Simulation summary

## wurtzite Al0.75Sc0.25N doped with 2.08% Lu on the cation sites, zero stress, one Al35Sc12LuN48 special quasirandom structure (SQS)
DFT-HSE06 results
remark: the same calculation in r2SCAN+rVV10 missed its lab check
electromechanical coupling kt²: 16.4 %

## CH3CH2CH2CH2(a) → CH3CH2CH2CH(a) + H(a) on the Mo(110) facet
rev-vdW-DF2 results
remark: not checked against measurements
reaction energy (each species adsorbed separately): -0.40 eV

## Ga/Nb co-doped tetragonal Hf0.5Zr0.5O2 (P42/nmc) with 12.5% Ga and 12.5% Nb on the cation sites, zero stress, one Hf12Zr12Ga4Nb4O64 special quasirandom structure (SQS)
DFT-HSE06 results
remark: not checked against measurements; the tetragonal cell is distorted, and is tetragonal only on average
calculated band gap (counting any defect levels): 4.86 eV

## amorphous SiO2 layer between (110)-oriented tungsten electrodes with an additional 1.8 oxygen atoms per square nanometre, W atom (bonded to 2 Si at 2.48 to 2.52 Å and 10 W at 2.67 to 3.15 Å; in the electrode's outer plane) in a stack
PBEsol ΔSCF on r2SCAN geometries results
remark: atoms' shifts narrowly missed their lab check; one small model of the interface; the stack has a lower, rebuilt form
core-level W 4f7/2 binding energy (from the Fermi level, calibrated to one measured line): 30.62 eV
core-level W 4f binding-energy shift (relative to the mean line inside the electrode): -0.53 eV
initial-state part of the W 4f shift (relative to the mean line inside the electrode): -0.53 eV
final-state (screening) part of the W 4f shift (relative to the mean line inside the electrode): 0.00 eV

## InGaZnO4 with an amorphous structure, O atom (bonded to 2 In, 1 Ga and 1 Zn; 3.32 Å from the defect) at an O vacancy holding one H (charge -1; as H on metal; the missing O was bonded to 1 In, 1 Ga and 1 Zn; nearest metals In at 1.5 Å, Ga at 1.6 Å, Ga at 2.6 Å, Ga at 3.5 Å and Ga at 3.6 Å)
DFT-r2SCAN results
remark: such values missed their lab check; a learned potential made the glass; the structure isn't a minimum in HSE06; metals trap two of the electrons, and in HSE06 such forms are almost never as stable as charge +1
quadrupole coupling C_Q of ¹⁷O: 1.24 MHz
field-gradient asymmetry η: 0.55

## a-In–Ga–Zn–O with cation ratio In:Ga:Zn = 4:2:3, O atom (bonded to 2 In and 1 Zn at 2.02 to 2.14 Å), non-defective cell, melt-quench realization 2
LAK on r2SCAN geometries results
remark: such values missed their lab check; a learned potential made the glass
quadrupole coupling C_Q of ¹⁷O: 2.78 MHz

## electron-impact dissociative attachment of InBr3(CO) gas forming InBr2(CO) and Br⁻
CCSD(T)//ωB97X-D3(BJ) results
remark: not checked against measurements
thermochemical threshold energy at 0 K: 0.03 eV

## CoSi2 (Fm-3m), interstitial Mo
PBEsol on r2SCAN geometries results
remark: not checked against measurements
solution energy (against bulk Mo): 0.17 eV

## α-cristobalite SiO2(101) with 4.9 single silanols per nm², Cl atom (in Cl3H3MoN2; bonded to Mo; one of 2 alike) of the adsorbed product of the step O-MoCl4* + N2H4 → O-MoCl3(NHNH2)* + HCl (earlier: MoCl5 binds at O-H and loses Cl as HCl), coverage 0.61 per nm²
r2SCAN on r2SCAN+rVV10 geometries results
remark: the product may have lower forms
Bader charge of Cl (ground state): -0.50 e
Bader charge of Cl (with the core hole, counting its charge): 0.10 e
adsorbate's gain of Bader electrons with the core hole (which overstates the charge transfer): 0.17
range of the initial-state Cl 2p3/2 shifts over the like atoms (highest less lowest): 0.08 eV

## CH3C(CH)C(CH3)CHO adsorbed on the Ru (10-15) facet
rev-vdW-DF2 results
shortest bond from adsorbate C to surface Ru: 2.04 Å
shortest bond from adsorbate H to surface Ru: 2.00 Å
shortest bond from adsorbate O to surface Ru: 2.10 Å
C-H bond length within the adsorbate: 1.16 Å
longest C-C bond length within the adsorbate: 1.51 Å
C-O bond length within the adsorbate: 1.37 Å

## interstitial O in amorphous Ga-Zn oxide (Ga:Zn = 2:1), at a site where it rests at charge 0 as a peroxide ion, with O bonded to Ga at 1.90 Å, Zn at 2.15 Å, Zn at 2.31 Å, and O bonded to Zn at 2.01 Å, Zn at 2.04 Å, Fermi level at the conduction band minimum, against ½O2
DD-PBE0 results
remark: a learned potential made the glass; not checked against measurements, and a related check on crystals missed; one site in one model
formation energy (charge 0): 0.99 eV
formation energy (charge -2): -3.26 eV

## gaseous VCl3(NHMe), name: trichloro(methylamido)vanadium
r2SCAN-D4//ωB97X-D3(BJ) results
remark: not checked against measurements; the double hybrid and the other functionals disagree; the ion is at best metastable
adiabatic ionization energy: 8.13 eV

## Ba–Pt pair (neutral atoms, isolated), lowest state found, referenced to the free atoms
scalar-relativistic CCSD(T) results
remark: not checked against measurements; less sure, as one determinant describes the pair poorly
interaction energy (0.8 Å apart): 889.7 eV

## tetragonal molybdenum disilicide (I4/mmm, No. 139), free-standing (101) nanofilm (thickness 2.96 nm), atomic layers: 30, termination: Si on Mo (both faces), unrelaxed first interlayer spacing: 0.99 Å, temperature: 300 K, current direction: [010]
RPBE on rescaled r2SCAN geometries results
remark: not checked against measurements
ballistic conductance per width (Fermi level shifted by -0.2 eV): 11.9 G₀/nm
ballistic conductance per width (Fermi level shifted by -0.1 eV): 10.3 G₀/nm
ballistic conductance per width (Fermi level shifted by +0.1 eV): 8.66 G₀/nm
ballistic conductance per width (Fermi level shifted by +0.2 eV): 6.99 G₀/nm

## non-crystalline In-Ga oxide of metal composition In:Ga = 1:1, O atom (bonded to 2 In and 1 Ga; 3.60 Å from the defect) at an O vacancy (charge +2; the missing O was bonded to 1 In and 2 Ga; nearest metals Ga at 2.3 Å, Ga at 2.3 Å, Ga at 2.6 Å, Ga at 2.8 Å and In at 3.1 Å)
HSE06 on r2SCAN geometries results
remark: such values missed their lab check; a learned potential made the glass
quadrupole coupling C_Q of ¹⁷O: 6.31 MHz

## tetragonal niobium arsenide (I41md, No. 109)
PBEsol on rescaled r2SCAN geometries results
bulk density of states at the Fermi level: 0.0493 states/(eV atom)